Simulation summary

At the HSE level, Re on Mo's site in free-standing monolayer MoS2 (2H) under 4% biaxial tension (remark: depends on the cell's size; a hybrid suits the metal reservoir poorly; a lower bound, as the guest's own compounds aren't counted; not checked against measurements) shows an E^f[D^0] at the Mo-rich limit, with hcp Re as the Re reservoir of 1.59 eV and an E^f[D^0] at the S-rich limit, with hcp Re as the Re reservoir of -1.18 eV.